| Crystal | Symmetry | Case | Functional | Remark | Result |
|---|---|---|---|---|---|
| ordered Ga0.5Al0.5N | #156 | neutral vacancy on the gallium sublattice (V_Ga), supercell size: 36 atoms | r2SCAN+rVV10 | - | total spin magnetic moment of the cell 3 μB; largest single-site spin moment (m_max) 0.477 μB |
| wurtzite AlN | P63mc | neutral Al vacancy, 36-atom cell | HSE06@PBE | doubtful | total spin magnetic moment of the cell 3 μB |
| NbCl4 | #12 | selenium on the chlorine site (Se_Cl) (site 1 of 3), sublattice concentration 1/24 | PBE+D3(BJ) | - | total spin magnetic moment of the cell 0.999 μB; largest single-site spin moment (m_max) 0.642 μB |
| TiNbCo4 | F-43m | Sn substituting for Nb, 1 in 4 | revPBE | doubtful | total spin magnetic moment of the cell 7.057 μB |
| BeZnO2 | I-42d | neutral Zn vacancy, 32-atom cell | LDA | - | total spin magnetic moment of the cell 1.998 μB; largest single-site spin moment (m_max) 0.368 μB |
| rutile MnF2 | P42/mnm | neutral F vacancy, 24-atom cell | PBEsol | - | total spin magnetic moment of the cell 1 μB; largest single-site spin moment (m_max) 4.137 μB |
| ordered Mg0.5Zn0.5O | #187 | copper on the magnesium site (Cu_Mg), sublattice concentration 1/8 | PBEsol | - | total spin magnetic moment of the cell 1.001 μB; largest single-site spin moment (m_max) 0.594 μB |
| La3Cs3Si2I4 | #9 | neutral vacancy on the iodine sublattice (V_I) (site 2 of 4), supercell size: 24 atoms | PBE | - | total spin magnetic moment of the cell 1 μB; largest single-site spin moment (m_max) 0.087 μB |
| Ge7Si | P3m1 | Mn substituting for Si, 1 in 4 | PW91 | doubtful: the moment doesn't fit the electron count, so bands are partly filled on this k-mesh | total spin magnetic moment of the cell 3.227 μB; largest single-site spin moment (m_max) 3.113 μB |
| Ge2SSe | P21/m | Al substituting for Ge (next to 2 S and 1 Se), 1 in 16 | rVV10 | - | total spin magnetic moment of the cell 1 μB; largest single-site spin moment (m_max) 0.135 μB |
| ordered Ge0.9Si0.1 | #8 | neutral vacancy on the germanium sublattice (V_Ge) (site 4 of 9), supercell size: 30 atoms | PBE | doubtful | total spin magnetic moment of the cell 0.222 μB; largest single-site spin moment (m_max) 0.018 μB |
| Cu2YBaO5 | #123 | cobalt on the copper site (Co_Cu), sublattice concentration 1/8 | PBE | doubtful | total spin magnetic moment of the cell 0.483 μB |
| ordered Hf0.5Zr0.5GeO4 | #119 | aluminum on the germanium site (Al_Ge) (site 1 of 2), sublattice concentration 1/6 | LDA | doubtful: the moment doesn't fit the electron count, so bands are partly filled on this k-mesh | total spin magnetic moment of the cell 0.779 μB; largest single-site spin moment (m_max) 0.102 μB |
| ordered InP0.5As0.25Sb0.25 | #160 | neutral vacancy on the phosphorus sublattice (V_P) (site 2 of 2), supercell size: 32 atoms | r2SCAN | doubtful | total spin magnetic moment of the cell 0.343 μB; largest single-site spin moment (m_max) 0.040 μB |
| NbTaO5 | #31 | phosphorus on the oxygen site (P_O) (next to 2 Nb and 1 Ta), sublattice concentration 1/20 | PBE | - | total spin magnetic moment of the cell 1 μB; largest single-site spin moment (m_max) 0.371 μB |
| calcite-type CdCO3 | - | boron on the carbon site (B_C), x_B = 12.5% | LDA | doubtful | total spin magnetic moment of the cell 0.943 μB |